DFT results

Calculations on a free-standing 2D crystal of Ge$_{2}$S$_{5}$Sb$_{2}$ with HSEsol yield an IP of 5.9 eV.
With DFT-PBE, we obtain for a sheet of Sb2Se3 an IP of 5.5 eV.